First-principles data

According to RPBE//rev-vdW-DF2, the reaction N2O* → NO* + N* on Ru(0001) precovered with 4.9 C2H5 per nm² (1.02 nm² cell) (remark: not checked against measurements; the layer has a lower arrangement that the search missed; the search may have missed a lower arrangement of the layer) has a reaction energy relative to isolated adsorbed species, without coadsorbate interactions of -2.04 eV.
At the BEEF-vdW on rev-vdW-DF2 geometries level, an ordered monolayer of the alkyne C20H38 (R-C≡CH → RCC* + ½ H2, R = octadecyl) on bare Co(0001) (5.44 molecules per nm², 2 per cell) (remark: this kind of calculation missed its lab check; such changes were mostly too negative) shows a WF shift vs. uncoated substrate of -1.21 eV.
According to optB86b-vdW on r²SCAN geometries, Na on Al's site in AuAl2 (Fm-3m) (rich limits set by the pure elements or spontaneous vacancies, ignoring other compounds) (remark: not checked against measurements) has a dissolution energy of Na from bulk Na (Au-rich) of 0.48 eV and a dissolution energy of Na from bulk Na (Al-rich) of 1.14 eV.
At the optB86b-vdW on r²SCAN geometries level, interstitial Na (Na(i)) in Mo2 N1 (I41/amd, tetragonal) (remark: not checked against measurements; the host's order may not be its lowest; the perfect host can distort, which makes this less sure) shows a Na defect formation energy (reference: elemental bulk Na) of 6.32 eV.
At the r²SCAN+rVV10 on r²SCAN geometries level, an extra Au atom in OSG (SiCOH) with a methyl group on every Si (q = 0, ensemble mean over amorphous models, lowest-energy site in each) (remark: not checked against measurements; the glass is a bond-switching model) shows a formation energy in the Au-rich limit (bulk Au reference) of 2.90 eV and a formation energy with μ_Au set to the energy of an isolated Au atom of -0.92 eV.
At the r2SCAN meta-GGA level, an In atom (with a share of the trapped electrons; neighbours O at 2.09, 2.17, 2.17, 2.23 and 2.35 Å; nearest metal Ga at 2.73 Å; 4.86 Å from the defect) at interstitial H (charge -1; as a hydroxyl; nearest metals Ga at 2.4 Å, Ga at 2.5 Å, Ga at 2.5 Å, In at 2.9 Å and Ga at 3.2 Å) in non-crystalline In-Ga oxide of metal composition In:Ga = 1:2 (remark: a learned potential made the glass; metals trap two of the electrons, and in HSE06 such forms are almost never as stable as charge +1) shows an additional s electron count in the atom's sphere compared with its defect-free value of 0.07.
At the PBEsol with a finer k-mesh on r²SCAN+rVV10 geometries level, a shorted MIM capacitor with a wurtzite Al0.67Sc0.33N(0001) dielectric and W(110) electrodes (8 cation planes thick, ordered alloy with zigzag chains of the rarer cation, bcc W strained to fit the film, abrupt single-domain model, with 1/3 N added for each outermost cation at its top interface, polarized toward the top interface) (remark: the same calculation in HSE06 missed its lab check) shows an electron Schottky barrier height with polarization pointing away from the interface of 0.73 eV, an n-type Schottky barrier with polarisation pointing towards the interface of 1.32 eV, a hole barrier Φ_h at the interface with negative bound polarization charge of 2.13 eV and a φ_Bp at the interface where P points from the film into the electrode of 1.54 eV.
At the ωB97M-V/SMD//B3LYP-D4 level, the reaction of HF with SiF3–N(CH3)2 (model compound for SiCN) that cleaves the Si–N linkage in aqueous solution (3 added explicit waters, c(etchant) = 1 mol/L, along the associative path) (remark: this method missed its lab check; rough, as its top isn't a saddle; ωB97M-V's Si-N barriers are far below those from measured etch rates) shows a gas-phase electronic term ΔE‡_gas of the Gibbs energy of activation at 25 °C of 49.5 kJ mol⁻¹, a solvation part of ΔG_act (continuum model, T = 25 °C) of 29.4 kJ mol⁻¹, a contribution of the zero-point energy change to the free energy of activation at 25 °C of -10.7 kJ mol⁻¹, a thermal contribution to the activation enthalpy (excluding zero-point energy) at 25 °C of 2.0 kJ mol⁻¹ and an entropic component of the activation free energy (−TΔS, 25 °C) of -7.3 kJ mol⁻¹.
According to r²SCAN molecular dynamics, a primary Mo recoil in Mo1 S2 (2H polytype, coordination 6 to S, 150-atom box at 0 K, r2SCAN+rVV10-relaxed lattice, recoil direction about 3° from [10-10], 65° away from a neighbour bond, impact parameter 1.4 Å relative to the Mo atom 2.8 Å ahead, single 51.4 eV recoil trajectory) has a potential energy relative to the perfect crystal at 6.73 fs of 4.66 eV, a potential energy relative to the perfect crystal at 9.07 fs of 7.09 eV, a potential energy relative to the perfect crystal at 13.93 fs of 10.73 eV, a potential energy relative to the perfect crystal at 20.56 fs of 18.89 eV, a potential energy relative to the perfect crystal at 30.67 fs of 22.31 eV and a potential energy relative to the perfect crystal at 46.7 fs of 23.01 eV.
According to transition-state theory on PBE0-D3(BJ), the gas-phase reaction Mo(iPr-amd)3 + NH3 → Mo(NH2)(iPr-amd)2 + HiPr-amd (iPr-amd: N,N'-diisopropylacetamidinato) (remark: not checked against measurements; the saddle lies below the separated products; a ground state's spin is unsure; the barrier from the reactants' complex may be much higher) has a log10 of the pseudo-first-order rate coefficient (s⁻¹) at 200 °C under 100 Pa of the co-reactant of -0.6, a log10 of the pseudo-first-order rate coefficient (s⁻¹) at 300 °C under 100 Pa of the co-reactant of 0.4 and a log10 of the pseudo-first-order rate coefficient (s⁻¹) at 400 °C under 100 Pa of the co-reactant of 0.7.
According to r²SCAN+rVV10, the reaction I* + H* → HI(g) (recombinative desorption) at two top atoms that face each other across a trough (Ge-I and Sn-H) on hydrogen-passivated germanium (110) surface outside the reaction site (1.36 nm² supercell) (remark: not checked against measurements) has a reaction energy to the separated products of 2.32 eV.
At the HSE06 (partly with r²SCAN force constants) + T-matrix and Boltzmann transport level, Fe at the Ga position (Fe(Ga)) in beta-Ga2O3 (octahedrally coordinated Ga site, +1 charge state, spin with 2 unpaired electrons, without carrier scattering, 1e20 cm⁻³ defects, averaged over crystal directions) (remark: the same calculation in r2SCAN missed its lab check on dopants that give free carriers; the defect's scattering is probably a little low; leaves out scattering by the defect's spin or reorientation; the change in the bonds probably reaches beyond the atoms calculated) shows a lattice thermal conductivity κ_L at 300 K including only the force-constant perturbation of the defect of 15.5 W/m·K.